Computed values

| formula | case | functional | remark | result |
|---|---|---|---|---|
| clean (100)-oriented TiN surface | C atom (bonded to 3 H and N; one of 10 alike) of intact adsorbed Ta(NMe2)5, adsorbed at an areal density of 0.86/nm² | r²SCAN ΔSCF on r²SCAN+rVV10 geometries | not checked against measurements | initial-state part of the C 1s shift (relative to C bonded to 3 H and N in gaseous Ta(NMe2)5, after adding the adsorbate-free surface's work function) 0.17 eV |
| bare Ru(0001) slab | C atom (bonded to H, 2 C and Ru; one of 5 alike) of intact adsorbed Ru(EtCp)2, adsorbed at an areal density of 0.99/nm² | r²SCAN ΔSCF on r²SCAN+rVV10 geometries | not checked against measurements; at best metastable, as a reacted form is lower | initial-state part of the C 1s shift (relative to C bonded to H, 2 C and Ru in gaseous Ru(EtCp)2, 1.43, 1.43 and 2.18 Å from its heavy neighbours, after adding the adsorbate-free surface's work function) 2.07 eV |
| hydroxylated α-Al₂O₃ (0001) facet with bridge-bonded OH at a surface concentration of 15.3/nm² | C atom (bonded to 2 O and C) of intact adsorbed CF3COOH, adsorbed at an areal density of 0.73/nm² | r²SCAN ΔSCF on r²SCAN+rVV10 geometries | not checked against measurements; partly dissociated, with a bond stretched by over 18% | initial-state part of the C 1s shift (relative to C bonded to 2 O and C in gaseous CF3COOH) -1.51 eV |
| bare Mo(110) | C atom (bonded to 3 H and Si; one of 2 alike) of intact adsorbed SiMe2(NMe2)2, coverage 0.89 per nm² | r²SCAN ΔSCF on r²SCAN+rVV10 geometries | not checked against measurements; at best metastable, as a reacted form is lower | initial-state part of the C 1s shift (relative to C bonded to 3 H and Si in gaseous SiMe2(NMe2)2, after adding the adsorbate-free surface's work function) 2.11 eV |
| bare Ir(111) slab | C atom (bonded to 3 H and C) of intact adsorbed acetic acid, adsorbed at an areal density of 0.98/nm² | r²SCAN ΔSCF on r²SCAN+rVV10 geometries | not checked against measurements | initial-state part of the C 1s shift (relative to C bonded to 3 H and C in gaseous AcOH, after adding the adsorbate-free surface's work function) 1.38 eV |